When a TiO2/HfO2 superlattice (rutile phase, (100) stacking) (sublayers of 7 and 1 cation planes, respectively, stress-free P2/m structure) is calculated with r2SCAN+rVV10 (remark: not checked against measurements; the rutile cell can't hold a distortion that may lower it), the effective CN of Hf atoms is 6, the maximum displacement d_max of Hf from its ideal site is 0.00 Å and the maximum displacement d_max of O from its ideal site is 0.13 Å.